Computed values

a mean-field microkinetic model on r2SCAN+rVV10//rev-vdW-DF2 (worse than guessing on published processes) gives the thermal ALD process for TiN with TiI4 as the first precursor and N2H4 as the second reactant on N- and Ti-co-terminated TiN(100) (doses: 10 Pa for 2 s then 100 Pa for 10 s, with 5 s purges) (remark: this model missed its lab check; the model lacks some of a nitride's states, so a lack of growth may be false; no growth of TiN; that may be false, as this functional puts deposition too far uphill) a net N growth per cycle (100 °C) of 0.00 atoms/nm², a net Ti growth per cycle (100 °C) of 0.00 atoms/nm², a net N growth per cycle (200 °C) of 0.00 atoms/nm², a net Ti growth per cycle (200 °C) of 0.00 atoms/nm², a net N growth per cycle (300 °C) of 0.00 atoms/nm² and a net Ti growth per cycle (300 °C) of 0.00 atoms/nm².

a mean-field microkinetic model on optB88-vdW//rev-vdW-DF2 (worse than guessing on published processes) predicts that thermal ALD of TaN on N-terminated ε-TaN(10-11) from Ta(CH3)3Cl2, then H2, then NH3 (doses: 10 Pa for 2 s then 100 Pa for 10 s then 100 Pa for 10 s, with 5 s purges) (remark: this model missed its lab check; the model lacks some of a nitride's states, so a lack of growth may be false; growth from the precursor alone may be false; the model has no sink for the precursor's carbon, so any that stays limits growth; self-limited growth, off the film's composition; the amount may depend on the film's assumed reach) has a net N growth per cycle (400 °C) of 3.0 atoms/nm² and a net Ta growth per cycle (400 °C) of 2.0 atoms/nm².